Relaxed structures from a DFT study of the step H2O(g) → OH* + H* (at neighbouring atoms of two dimers in one row (bare Ge and bare Ge)) on clean Si(001)-2×1

They can include metastable forms, forms that only their symmetry keeps from distorting, and reference structures, such as a clean host or a free molecule. Many lattices were held, and may come from another functional. Learned potentials proposed many of the starting structures, and made any amorphous part.

A slab (2 Ge, 34 H, 1 O and 110 Si atoms), relaxed in r2SCAN+rVV10 with the first 64 atoms held:
147
Lattice="15.3748 0 0 0 15.3748 0 0 0 21" pbc="T T F"
H 1.922 0.789 4.75
H 5.766 0.789 4.75
H 9.609 0.789 4.75
H 13.453 0.789 4.75
H 1.922 3.055 4.75
H 5.766 3.055 4.75
H 9.609 3.055 4.75
H 13.453 3.055 4.75
H 1.922 4.633 4.75
H 5.766 4.633 4.75
H 9.609 4.633 4.75
H 13.453 4.633 4.75
H 1.922 6.899 4.75
H 5.766 6.899 4.75
H 9.609 6.899 4.75
H 13.453 6.899 4.75
H 1.922 8.476 4.75
H 5.766 8.476 4.75
H 9.609 8.476 4.75
H 13.453 8.476 4.75
H 1.922 10.742 4.75
H 5.766 10.742 4.75
H 9.609 10.742 4.75
H 13.453 10.742 4.75
H 1.922 12.32 4.75
H 5.766 12.32 4.75
H 9.609 12.32 4.75
H 13.453 12.32 4.75
H 1.922 14.586 4.75
H 5.766 14.586 4.75
H 9.609 14.586 4.75
H 13.453 14.586 4.75
Si 1.922 1.922 5.718
Si 5.766 1.922 5.718
Si 9.609 1.922 5.718
Si 13.453 1.922 5.718
Si 1.922 5.766 5.718
Si 5.766 5.766 5.718
Si 9.609 5.766 5.718
Si 13.453 5.766 5.718
Si 1.922 9.609 5.718
Si 5.766 9.609 5.718
Si 9.609 9.609 5.718
Si 13.453 9.609 5.718
Si 1.922 13.453 5.718
Si 5.766 13.453 5.718
Si 9.609 13.453 5.718
Si 13.453 13.453 5.718
Si 0 1.922 7.077
Si 3.844 1.922 7.077
Si 7.687 1.922 7.077
Si 11.531 1.922 7.077
Si 0 5.766 7.077
Si 3.844 5.766 7.077
Si 7.687 5.766 7.077
Si 11.531 5.766 7.077
Si 0 9.609 7.077
Si 3.844 9.609 7.077
Si 7.687 9.609 7.077
Si 11.531 9.609 7.077
Si 0 13.453 7.077
Si 3.844 13.453 7.077
Si 7.687 13.453 7.077
Si 11.531 13.453 7.077
Si 3.899 0.004 8.421
Si 11.589 -0.001 8.431
Si 15.359 0.002 8.428
Si 3.86 3.844 8.435
Si 7.629 3.845 8.435
Si 11.542 3.841 8.437
Si 15.31 3.843 8.429
Si 3.909 7.685 8.426
Si 7.68 7.693 8.446
Si 11.588 7.69 8.439
Si 15.362 7.685 8.431
Si 3.859 11.531 8.429
Si 7.631 11.529 8.432
Si 11.551 11.529 8.431
Si 15.314 11.531 8.426
Si 7.668 15.373 8.431
Si 1.95 0.003 9.685
Si 9.634 0.001 9.694
Si 1.889 3.845 9.687
Si 9.58 3.855 9.703
Si 1.956 7.684 9.684
Si 9.646 7.694 9.728
Si 1.892 11.53 9.685
Si 9.589 11.508 9.693
Si 5.78 0.016 9.87
Si 13.483 0.009 9.879
Si 13.425 3.844 9.885
Si 5.738 3.851 9.889
Si 5.789 7.677 9.883
Si 13.486 7.675 9.881
Si 5.738 11.527 9.879
Si 13.431 11.526 9.88
Si 1.918 1.923 11.012
Si 9.604 1.919 11.023
Si 1.922 5.766 11.014
Si 9.591 5.764 11.041
Si 1.923 9.607 11.006
Si 9.612 13.435 10.994
Si 1.918 13.454 11.005
Si 9.597 9.628 11.067
Si 5.759 1.926 11.291
Si 13.449 1.924 11.295
Si 5.781 5.764 11.307
Si 13.445 5.758 11.297
Si 5.747 9.602 11.277
Si 13.471 9.599 11.277
Si 5.727 13.468 11.258
Si 13.47 13.458 11.27
Si 3.733 1.819 12.544
Si 11.42 1.828 12.548
Si 0.102 2.029 12.547
Si 0.102 5.657 12.545
Si 3.743 5.873 12.541
Si 3.734 9.499 12.54
Si 7.757 9.568 12.524
Si 0.113 9.708 12.539
Si 0.108 13.348 12.54
Si 7.755 13.466 12.475
Si 3.726 13.566 12.544
Si 11.446 13.563 12.509
Si 7.776 2.056 12.559
Si 7.809 5.687 12.552
Si 11.426 5.872 12.558
Si 11.479 9.446 12.567
Si 0.988 0.003 13.279
Si 8.696 0.059 13.27
Si 2.853 3.849 13.279
Si 10.521 3.856 13.28
Si 0.99 7.68 13.286
Si 2.853 11.53 13.271
Si 10.758 11.5 13.297
Ge 8.37 11.532 13.733
Ge 8.485 7.647 13.794
Si 3.213 0.005 14.004
Si 0.629 3.844 14
Si 8.299 3.862 13.991
Si 3.22 7.685 14.001
Si 0.629 11.528 13.992
Si 10.916 15.368 13.986
Si 10.96 7.663 14.05
H 8.018 11.591 15.224
H 6.88 7.51 15.487
O 7.825 7.702 15.475

A slab (2 Ge, 34 H, 1 O and 110 Si atoms), relaxed in rev-vdW-DF2 with the first 64 atoms held:
147
Lattice="15.3748 0 0 0 15.3748 0 0 0 21" pbc="T T F"
H 1.922 0.789 4.75
H 5.766 0.789 4.75
H 9.609 0.789 4.75
H 13.453 0.789 4.75
H 1.922 3.055 4.75
H 5.766 3.055 4.75
H 9.609 3.055 4.75
H 13.453 3.055 4.75
H 1.922 4.633 4.75
H 5.766 4.633 4.75
H 9.609 4.633 4.75
H 13.453 4.633 4.75
H 1.922 6.899 4.75
H 5.766 6.899 4.75
H 9.609 6.899 4.75
H 13.453 6.899 4.75
H 1.922 8.476 4.75
H 5.766 8.476 4.75
H 9.609 8.476 4.75
H 13.453 8.476 4.75
H 1.922 10.742 4.75
H 5.766 10.742 4.75
H 9.609 10.742 4.75
H 13.453 10.742 4.75
H 1.922 12.32 4.75
H 5.766 12.32 4.75
H 9.609 12.32 4.75
H 13.453 12.32 4.75
H 1.922 14.586 4.75
H 5.766 14.586 4.75
H 9.609 14.586 4.75
H 13.453 14.586 4.75
Si 1.922 1.922 5.718
Si 5.766 1.922 5.718
Si 9.609 1.922 5.718
Si 13.453 1.922 5.718
Si 1.922 5.766 5.718
Si 5.766 5.766 5.718
Si 9.609 5.766 5.718
Si 13.453 5.766 5.718
Si 1.922 9.609 5.718
Si 5.766 9.609 5.718
Si 9.609 9.609 5.718
Si 13.453 9.609 5.718
Si 1.922 13.453 5.718
Si 5.766 13.453 5.718
Si 9.609 13.453 5.718
Si 13.453 13.453 5.718
Si 0 1.922 7.077
Si 3.844 1.922 7.077
Si 7.687 1.922 7.077
Si 11.531 1.922 7.077
Si 0 5.766 7.077
Si 3.844 5.766 7.077
Si 7.687 5.766 7.077
Si 11.531 5.766 7.077
Si 0 9.609 7.077
Si 3.844 9.609 7.077
Si 7.687 9.609 7.077
Si 11.531 9.609 7.077
Si 0 13.453 7.077
Si 3.844 13.453 7.077
Si 7.687 13.453 7.077
Si 11.531 13.453 7.077
Si 3.899 0.003 8.434
Si 11.589 -0.001 8.444
Si 15.359 0.002 8.44
Si 3.861 3.844 8.447
Si 7.628 3.845 8.448
Si 11.542 3.841 8.448
Si 15.309 3.843 8.442
Si 3.909 7.685 8.439
Si 15.362 7.685 8.442
Si 3.86 11.531 8.441
Si 7.633 11.529 8.445
Si 11.551 11.53 8.443
Si 15.315 11.531 8.439
Si 7.669 15.373 8.443
Si 7.68 7.693 8.457
Si 11.588 7.69 8.452
Si 1.948 0.003 9.71
Si 9.634 0.002 9.719
Si 1.89 3.845 9.712
Si 9.581 3.856 9.728
Si 1.955 7.684 9.709
Si 1.894 11.53 9.711
Si 9.591 11.507 9.719
Si 9.645 7.693 9.751
Si 5.782 0.017 9.889
Si 13.484 0.01 9.897
Si 13.423 3.845 9.905
Si 5.737 3.852 9.909
Si 5.79 7.675 9.903
Si 13.487 7.675 9.9
Si 5.738 11.527 9.898
Si 13.43 11.527 9.9
Si 1.918 1.923 11.049
Si 1.922 9.606 11.043
Si 9.611 13.434 11.033
Si 1.918 13.454 11.042
Si 9.606 1.921 11.059
Si 1.921 5.766 11.052
Si 9.592 5.765 11.079
Si 9.596 9.627 11.103
Si 5.76 1.926 11.318
Si 13.449 1.925 11.322
Si 5.782 5.764 11.337
Si 13.444 5.759 11.325
Si 5.746 9.602 11.303
Si 13.468 9.599 11.303
Si 5.724 13.469 11.284
Si 13.471 13.46 11.297
Si 7.749 13.472 12.519
Si 3.739 1.81 12.589
Si 11.427 1.821 12.594
Si 0.096 2.039 12.592
Si 7.772 2.069 12.602
Si 0.096 5.647 12.59
Si 7.806 5.676 12.598
Si 3.748 5.882 12.586
Si 11.429 5.883 12.605
Si 11.48 9.431 12.609
Si 3.738 9.489 12.585
Si 7.752 9.563 12.569
Si 0.105 9.716 12.582
Si 0.102 13.339 12.585
Si 3.73 13.576 12.59
Si 11.451 13.579 12.553
Si 0.989 0.003 13.325
Si 8.703 0.068 13.318
Si 2.851 3.849 13.325
Si 10.518 3.856 13.325
Si 0.991 7.68 13.333
Si 2.85 11.529 13.315
Si 10.766 11.503 13.346
Ge 8.363 11.533 13.794
Ge 8.494 7.64 13.852
Si 3.23 0.006 14.094
Si 0.611 3.844 14.09
Si 8.282 3.862 14.081
Si 3.237 7.685 14.09
Si 0.61 11.527 14.08
Si 10.94 15.371 14.079
Si 10.99 7.662 14.15
H 8.009 11.595 15.299
H 6.855 7.537 15.548
O 7.817 7.698 15.547

A slab (2 Ge, 34 H, 1 O and 110 Si atoms), relaxed in PBEsol with the first 64 atoms held:
147
Lattice="15.3748 0 0 0 15.3748 0 0 0 21" pbc="T T F"
H 1.922 0.789 4.75
H 5.766 0.789 4.75
H 9.609 0.789 4.75
H 13.453 0.789 4.75
H 1.922 3.055 4.75
H 5.766 3.055 4.75
H 9.609 3.055 4.75
H 13.453 3.055 4.75
H 1.922 4.633 4.75
H 5.766 4.633 4.75
H 9.609 4.633 4.75
H 13.453 4.633 4.75
H 1.922 6.899 4.75
H 5.766 6.899 4.75
H 9.609 6.899 4.75
H 13.453 6.899 4.75
H 1.922 8.476 4.75
H 5.766 8.476 4.75
H 9.609 8.476 4.75
H 13.453 8.476 4.75
H 1.922 10.742 4.75
H 5.766 10.742 4.75
H 9.609 10.742 4.75
H 13.453 10.742 4.75
H 1.922 12.32 4.75
H 5.766 12.32 4.75
H 9.609 12.32 4.75
H 13.453 12.32 4.75
H 1.922 14.586 4.75
H 5.766 14.586 4.75
H 9.609 14.586 4.75
H 13.453 14.586 4.75
Si 1.922 1.922 5.718
Si 5.766 1.922 5.718
Si 9.609 1.922 5.718
Si 13.453 1.922 5.718
Si 1.922 5.766 5.718
Si 5.766 5.766 5.718
Si 9.609 5.766 5.718
Si 13.453 5.766 5.718
Si 1.922 9.609 5.718
Si 5.766 9.609 5.718
Si 9.609 9.609 5.718
Si 13.453 9.609 5.718
Si 1.922 13.453 5.718
Si 5.766 13.453 5.718
Si 9.609 13.453 5.718
Si 13.453 13.453 5.718
Si 0 1.922 7.077
Si 3.844 1.922 7.077
Si 7.687 1.922 7.077
Si 11.531 1.922 7.077
Si 0 5.766 7.077
Si 3.844 5.766 7.077
Si 7.687 5.766 7.077
Si 11.531 5.766 7.077
Si 0 9.609 7.077
Si 3.844 9.609 7.077
Si 7.687 9.609 7.077
Si 11.531 9.609 7.077
Si 0 13.453 7.077
Si 3.844 13.453 7.077
Si 7.687 13.453 7.077
Si 11.531 13.453 7.077
Si 3.903 0.004 8.421
Si 11.593 -0.001 8.432
Si 15.359 0.002 8.428
Si 3.86 3.844 8.435
Si 7.623 3.845 8.435
Si 11.541 3.841 8.436
Si 15.304 3.843 8.43
Si 3.915 7.685 8.426
Si 7.682 7.693 8.445
Si 11.592 7.69 8.439
Si 15.362 7.685 8.43
Si 3.86 11.531 8.429
Si 7.627 11.529 8.431
Si 11.551 11.529 8.43
Si 15.309 11.531 8.427
Si 7.668 15.373 8.431
Si 1.951 0.003 9.684
Si 9.635 0 9.694
Si 1.886 3.845 9.686
Si 9.577 3.856 9.702
Si 1.958 7.684 9.682
Si 9.648 7.695 9.727
Si 1.891 11.53 9.684
Si 9.587 11.506 9.691
Si 5.784 0.017 9.868
Si 13.486 0.01 9.878
Si 13.419 3.844 9.886
Si 5.734 3.852 9.89
Si 5.793 7.675 9.884
Si 13.489 7.674 9.881
Si 5.736 11.526 9.88
Si 13.427 11.526 9.881
Si 1.918 1.923 11.016
Si 9.605 1.92 11.025
Si 1.921 5.766 11.017
Si 9.593 5.764 11.045
Si 1.922 9.606 11.009
Si 9.611 13.432 10.997
Si 1.918 13.454 11.008
Si 9.599 9.629 11.071
Si 5.758 1.926 11.287
Si 13.448 1.924 11.291
Si 5.783 5.765 11.308
Si 13.444 5.758 11.294
Si 5.747 9.6 11.276
Si 13.471 9.598 11.273
Si 5.72 13.469 11.251
Si 13.471 13.46 11.266
Si 3.736 1.803 12.543
Si 11.424 1.812 12.548
Si 0.098 2.046 12.546
Si 0.098 5.639 12.544
Si 3.746 5.89 12.539
Si 3.735 9.481 12.54
Si 7.755 9.561 12.528
Si 0.109 9.723 12.538
Si 0.105 13.332 12.539
Si 7.747 13.466 12.469
Si 3.726 13.585 12.545
Si 11.448 13.586 12.505
Si 7.772 2.077 12.554
Si 7.81 5.673 12.556
Si 11.429 5.885 12.561
Si 11.481 9.427 12.565
Si 1.003 0.004 13.232
Si 8.715 0.069 13.221
Si 2.837 3.85 13.231
Si 10.502 3.855 13.231
Si 1.005 7.678 13.24
Si 2.837 11.53 13.222
Si 10.746 11.501 13.241
Ge 8.374 11.533 13.724
Ge 8.497 7.638 13.797
Si 3.212 0.007 14.033
Si 0.629 3.844 14.028
Si 8.299 3.861 14.018
Si 3.219 7.684 14.028
Si 0.628 11.528 14.018
Si 10.919 15.369 14.016
Si 10.967 7.662 14.078
H 8.053 11.598 15.23
H 6.892 7.516 15.494
O 7.85 7.69 15.486
